| Formula | Space group | Case | Functional | Remark | Enthalpy relative to the rock-salt phase [meV per atom] |
|---|---|---|---|---|---|
| SnS | P63/mmc | at 1.5 GPa | RPA@r2SCAN | doubtful: it includes the strain energy of another functional's geometry | 86.91 |